(110)-oriented cubic ZnW7 surface (Im-3m) by r²SCAN (remark: on the W3Zn side of (110), with the saddle 0.69 eV below the gas) => barrier to splitting gaseous H2 in r2SCAN 0 eV
(102)-oriented tetragonal GaInRh2 surface (P4/mmm) by r²SCAN (remark: on (102), with the saddle 0.51 eV below the gas) => barrier to splitting gaseous H2 in r2SCAN 0 eV
(103)-oriented monoclinic Ti2NiS4 surface (C2/m) by r²SCAN (remark: on (103), nearest to Ni) => barrier to splitting gaseous H2 in r2SCAN 0.57 eV, barrier to splitting adsorbed H2 in r2SCAN 0.63 eV, transition-state energy for splitting H2 in r2SCAN 0.57 eV, energy of H2's fragments side by side in r2SCAN 0.53 eV
Ni2CuSn (Fm-3m), (110) surface by r²SCAN (remark: on (110), nearest to Ni) => barrier to splitting gaseous H2 in r2SCAN 0.11 eV
(100)-oriented monoclinic SnHgCu2Se2S2 surface (C2) by r²SCAN (remark: on (100), next to Cu and S) => barrier to splitting gaseous H2 in r2SCAN 1.53 eV, energy of H2's fragments side by side in r2SCAN 1.44 eV, transition-state energy for splitting H2 in r2SCAN 1.53 eV
Ba13In14OSe12 (Cm), (010) surface by r²SCAN (remark: on the Ba2Se side of (010), next to Ba and O) => barrier to splitting gaseous H2 in r2SCAN 0.09 eV, barrier to splitting adsorbed H2 in r2SCAN 0.19 eV, transition-state energy for splitting H2 in r2SCAN 0.09 eV, energy of H2's fragments side by side in r2SCAN -0.21 eV
(100)-oriented monoclinic CdCu2Rh2Mg3Sb4 surface (Pm) by r²SCAN (remark: on the RhCdSb side of (100), with the saddle 0.25 eV below the gas) => barrier to splitting gaseous H2 in r2SCAN 0 eV
(0001)-oriented hexagonal WTa2InSe6 surface (P-6) by r²SCAN (remark: on (0001), nearest to In) => barrier to splitting gaseous H2 in r2SCAN 2.34 eV, transition-state energy for splitting H2 in r2SCAN 2.34 eV
(010)-oriented orthorhombic ThBa2O4 surface (Pbam) by r²SCAN (remark: on (010), nearest to O and Th) => barrier to splitting gaseous H2 in r2SCAN 0.23 eV, barrier to splitting adsorbed H2 in r2SCAN 0.35 eV, transition-state energy for splitting H2 in r2SCAN 0.23 eV
(100)-oriented tetragonal TaScC2 surface (I41/amd) by r²SCAN (remark: on (100), next to C and Sc) => barrier to splitting gaseous H2 in r2SCAN 0.43 eV, barrier to splitting adsorbed H2 in r2SCAN 0.55 eV, transition-state energy for splitting H2 in r2SCAN 0.43 eV, energy of H2's fragments side by side in r2SCAN 0.37 eV
(001)-oriented orthorhombic Ni2SbAs surface (Pmmn) by r²SCAN (remark: on (001), next to Ni) => barrier to splitting gaseous H2 in r2SCAN 0.36 eV, transition-state energy for splitting H2 in r2SCAN 0.36 eV
Th5InAs4 (R-3m), (10-110) surface by r²SCAN (remark: on (1 0 −1 10), next to Th) => barrier to splitting gaseous H2 in r2SCAN 0.05 eV, barrier to splitting adsorbed H2 in r2SCAN 0.22 eV, transition-state energy for splitting H2 in r2SCAN 0.05 eV
(001)-oriented tetragonal Bi2Ta4Hf2Na surface (I4/mmm) by r²SCAN (remark: on (001), next to Bi and Hf) => barrier to splitting gaseous H2 in r2SCAN 1.72 eV, transition-state energy for splitting H2 in r2SCAN 1.72 eV
(010)-oriented orthorhombic TiCaN2 surface (Cmc21) by r²SCAN (remark: on (010), with the saddle 0.12 eV below the gas) => barrier to splitting gaseous H2 in r2SCAN 0 eV
Ni4GaSb3 (Pmm2), (110) surface by r²SCAN (remark: on (110), next to Ni) => barrier to splitting gaseous H2 in r2SCAN 0.3 eV, transition-state energy for splitting H2 in r2SCAN 0.30 eV, energy of H2's fragments side by side in r2SCAN 0.11 eV
Pa3GeSe2 (Immm), (001) surface by r²SCAN (remark: on (001), next to Pa) => barrier to splitting gaseous H2 in r2SCAN 0.04 eV, barrier to splitting adsorbed H2 in r2SCAN 0.31 eV, transition-state energy for splitting H2 in r2SCAN 0.04 eV, energy of H2's fragments side by side in r2SCAN -0.22 eV
(001)-oriented orthorhombic LaBaSiO3N surface (Pnma) by r²SCAN (remark: on (001), with the saddle 0.05 eV below the gas) => barrier to splitting gaseous H2 in r2SCAN 0 eV
(010)-oriented orthorhombic Th2Ge2SiTe surface (Ama2) by r²SCAN (remark: on (010), next to Te and Th) => barrier to splitting gaseous H2 in r2SCAN 2.07 eV, transition-state energy for splitting H2 in r2SCAN 2.07 eV
MoRe16OsAs42 (Cm), (100) surface by r²SCAN (remark: on the second side of (100), with the saddle 0.45 eV below the gas) => barrier to splitting gaseous H2 in r2SCAN 0 eV
(010)-oriented orthorhombic AlInPd4 surface (Pmc21) by r²SCAN (remark: on (010), next to Pd) => barrier to splitting gaseous H2 in r2SCAN 0.09 eV, barrier to splitting adsorbed H2 in r2SCAN 0.27 eV, transition-state energy for splitting H2 in r2SCAN 0.09 eV, energy of H2's fragments side by side in r2SCAN -0.54 eV
BaSrTeS (R3m), (11-20) surface by r²SCAN (remark: on (11−20), next to Ba, S and Sr) => barrier to splitting gaseous H2 in r2SCAN 0.59 eV, barrier to splitting adsorbed H2 in r2SCAN 0.73 eV, transition-state energy for splitting H2 in r2SCAN 0.59 eV, energy of H2's fragments side by side in r2SCAN 0.56 eV
Li3Ga2Nb4O8 (R-3m), (0001) surface by r²SCAN (remark: on (0001), next to Ga) => barrier to splitting gaseous H2 in r2SCAN 1.53 eV, transition-state energy for splitting H2 in r2SCAN 1.53 eV, energy of H2's fragments side by side in r2SCAN 1.36 eV
Mg9PtAu6 (Pm-3m), (110) surface by r²SCAN (remark: on the Mg5PtAu2 side of (110), nearest to Pt) => barrier to splitting gaseous H2 in r2SCAN 0.18 eV, transition-state energy for splitting H2 in r2SCAN 0.18 eV
(201)-oriented tetragonal Ni9Bi2S8 surface (P4/mmm) by r²SCAN (remark: on (201), next to Ni) => barrier to splitting gaseous H2 in r2SCAN 0.27 eV, barrier to splitting adsorbed H2 in r2SCAN 0.34 eV, transition-state energy for splitting H2 in r2SCAN 0.27 eV, energy of H2's fragments side by side in r2SCAN 0.07 eV
(010)-oriented orthorhombic IrPS surface (Pca21) by r²SCAN (remark: on (010), next to Ir and S) => barrier to splitting gaseous H2 in r2SCAN 0.61 eV, barrier to splitting adsorbed H2 in r2SCAN 1.09 eV, transition-state energy for splitting H2 in r2SCAN 0.61 eV, energy of H2's fragments side by side in r2SCAN 0.06 eV
ZrSi2 (Cmcm), (021) surface by r²SCAN (remark: on (021), nearest to Si) => barrier to splitting gaseous H2 in r2SCAN 0.26 eV, barrier to splitting adsorbed H2 in r2SCAN 0.35 eV, transition-state energy for splitting H2 in r2SCAN 0.26 eV, energy of H2's fragments side by side in r2SCAN -0.07 eV
Ba4Nb2O9 (P2/c), (100) surface by r²SCAN (remark: on (100), next to Ba and O) => barrier to splitting gaseous H2 in r2SCAN 0.35 eV, barrier to splitting adsorbed H2 in r2SCAN 0.47 eV, transition-state energy for splitting H2 in r2SCAN 0.35 eV
(0001)-oriented rhombohedral PtPdOs3Ru5 surface (R-3m) by r²SCAN (remark: on (0001), with the saddle 0.22 eV below the gas) => barrier to splitting gaseous H2 in r2SCAN 0 eV
TiTa2Bi (P4/nmm), (001) surface by r²SCAN (remark: on (001), next to Bi and Ti) => barrier to splitting gaseous H2 in r2SCAN 2.35 eV, transition-state energy for splitting H2 in r2SCAN 2.35 eV, energy of H2's fragments side by side in r2SCAN 1.85 eV
(0001)-oriented hexagonal La2O3 surface (P-3m1) by r²SCAN (remark: on (0001), next to La and O) => barrier to splitting gaseous H2 in r2SCAN 0.81 eV, barrier to splitting adsorbed H2 in r2SCAN 0.87 eV, transition-state energy for splitting H2 in r2SCAN 0.81 eV, energy of H2's fragments side by side in r2SCAN 0.69 eV
K2SrSnO4 (I-4), (100) surface by r²SCAN (remark: on (100), with the saddle 0.09 eV below the gas) => barrier to splitting gaseous H2 in r2SCAN 0 eV
(110)-oriented tetragonal SnMoSb surface (P4/mbm) by r²SCAN (remark: on the second side of (110), nearest to Mo) => barrier to splitting gaseous H2 in r2SCAN 0.16 eV, transition-state energy for splitting H2 in r2SCAN 0.16 eV